Computed values

We ran r²SCAN on MoKCs2Br6 (No. 225) and found that its νH is 0.299, its longitudinal acoustic velocity (polycrystalline average) is 2.678 km s⁻¹, its isotropic aggregate VS is 1.435 km s⁻¹ and its Debye characteristic temperature from elastic data is 143.0 K.